Task: estimate the r2SCAN+rVV10 result for the (0001) rhombohedral ordered W₀.₆Mo₀.₄ surface (space group #166) (13.6 Å slab).
Answer: density of states within about 0.2 eV of the Fermi energy 0.568 states/eV per atom

Task: estimate the HSE06 result for the (11-20) trigonal Ba₂MgSn₆ surface (space group #164) (10.4 Å slab).
Answer: density of states within about 0.2 eV of the Fermi energy 0.352 states/eV per atom

Task: estimate the optB88-vdW result for the (111) cubic SrTl₃ surface (space group #221) (8.4 Å slab).
Answer: density of states within about 0.2 eV of the Fermi energy 0.812 states/eV per atom

Q: What does PBEsol give for the (10-10) surface of UIrSn (space group P-62m) (6.3 Å film)?
A: The density of states within about 0.2 eV of the Fermi energy is 2.406 states/eV per atom, the near-EF spin polarization is 74.82 % and the highest spin magnetic moment among all atomic sites is 2.088 μB.

Q: What does HSE06 give for the (010) surface of Ti2CoNiSi2 (space group Pmc21) (20.7 Å film)?
A: The density of states within about 0.2 eV of the Fermi energy is 0.426 states/eV per atom.

Task: estimate the vdW-DF-cx result for the (110) surface of TiPd4 (space group I4/m) (13.1 Å film).
Answer: density of states within about 0.2 eV of the Fermi energy 0.896 states/eV per atom

Q: What does optB86b-vdW give for a sheet of WReSe4 (space group Pmmn) (2 layers)?
A: The density of states within about 0.2 eV of the Fermi energy is 0.446 states/eV per atom.

Q: What does HSE06 give for the (010) orthorhombic BaRh₂In₅ surface (space group #71) (11.7 Å slab)?
A: The density of states within about 0.2 eV of the Fermi energy is 0.484 states/eV per atom.

Task: estimate the HSE06 result for tetragonal Mn₄FePtNi₄ (space group #83).
Answer: density of states within about 0.2 eV of the Fermi energy 0.258 states/eV per atom, near-EF spin polarization -17.66 % and highest spin magnetic moment among all atomic sites 4.015 μB

Task: estimate the HSEsol result for the (010) surface of CaMg5Cu2 (space group Immm) (12.3 Å film) (remark: doubtful).
Answer: density of states within about 0.2 eV of the Fermi energy 0.527 states/eV per atom

Task: estimate the HSE06 result for the (11-20) trigonal CrTiHfN₃ surface (space group #156) (7.7 Å slab) (remark: not the ground state; doubtful: the cells may be in different spin or electronic states, so their differences needn't come from the stated change).
Answer: density of states within about 0.2 eV of the Fermi energy 0.156 states/eV per atom and near-EF spin polarization -34.56 %

Q: What does v2-sregTM give for the (100) surface of Pd3Au (space group I4/mmm) (9.8 Å film)?
A: The density of states within about 0.2 eV of the Fermi energy is 1.533 states/eV per atom.